We ran r2SCAN on the complex formed by a C atom occupying an Al lattice site and a Ca atom occupying an Al lattice site in corundum (aluminum oxide) (charge 0) and found that its Bader charge on a single Al atom at 3.8 Å from the defect centre is 2.52 e.
When an Al atom (in C2H5Al; bonded to C, and to 3 O of the surface) of the adsorbed product of the step O-H* + O-AlEt2* → (O)2AlEt* + C2H6 (earlier: AlEt3 monomer binds at O-H and loses Et as C2H6) on amorphous Ta2O5 with 4.7 OH per nm² (coverage 0.79 per nm²) is calculated with r²SCAN on r²SCAN+rVV10 geometries (remark: one small patch, and a learned potential made the glass; the surface is metastable, as it has a lower form; the product may have lower forms), the Bader atomic charge q(Al) in the electronic ground state is 2.40 e, the Al Bader charge (core-hole state, incl. hole charge) is 2.70 e and the Bader electrons gained by the adsorbate upon core-hole creation (overestimates the charge transfer) is 0.38.
When a surface Al atom (bonded to 3 Al, and to 2 Cl and W of the adsorbate; 1.4 Å above the adsorbate-free surface's top heavy atom; one of 2 alike) beside the adsorbed product of the step WCl4* → WCl3* + Cl* (earlier: WCl5 dissociates at its bond to Cl) on adsorbate-free Al(111) (coverage 0.91 per nm²) is calculated with r²SCAN on r²SCAN+rVV10 geometries (remark: the product may have lower forms), the Bader atomic charge q(Al) in the electronic ground state is 1.50 e, the Al Bader charge (core-hole state, incl. hole charge) is 0.21 e and the highest minus lowest initial-state Al 2p3/2 core-level shift (CLS) among like atoms is 0.07 eV.
We ran r²SCAN on r²SCAN+rVV10 geometries on an Al atom (bonded to 9 Cu of the surface) of the adsorbed product of the step AlMe* → Al* + Me* (earlier: AlMe3 monomer dissociates at its bond to Me, then the fragment gives Me to the face) on bare Cu(111) (coverage 1.14 per nm²) (remark: the product may have lower forms) and found that its Bader atomic charge q(Al) in the electronic ground state is 1.42 e, its Al Bader charge (core-hole state, incl. hole charge) is -0.01 e and its Bader electrons gained by the adsorbate upon core-hole creation (overestimates the charge transfer) is 2.42.